Computed values

slab model of the orthorhombic Pca21 HfO₂ (111) surface (free-standing, 8 cation layers), polar axis c, with 4 × (O replaced by 2 F) on each face per 45 Å² cell
functional: r2SCAN+rVV10
remark: not checked against measurements
mean bond length of F bound to 1 cation (at the polarization's negative face): 1.90 Å
mean Bader charge of F bound to 1 cation (at the polarization's negative face): -0.67 e
average bond length of 2-fold coordinated F at the negative polar surface: 2.15 Å
avg. F Bader charge (bound to 2 cations, negative polar face): -0.75 e
average bond length of 3-fold coordinated F at the negative polar surface: 2.22 Å
avg. F Bader charge (bound to 3 cations, negative polar face): -0.77 e

freestanding (1̄11)-oriented monoclinic ZrO₂ (P21/c) thin film with a thickness of 5 cation layers, with 1 HF taken up on each face per 44 Å² cell
functional: r2SCAN+rVV10
remark: not checked against measurements
⟨d(F–cation)⟩ for surface F bound to 1 cation: 2.07 Å
average Bader charge of surface F bonded to 1 cation: -0.79 e
mean surface M–(μ_3-O) bond distance: 2.14 Å
avg. Bader charge of surface O (CN = 3): -1.32 e
mean surface M–(μ_4-O) bond distance: 2.19 Å
avg. Bader charge of surface O (CN = 4): -1.35 e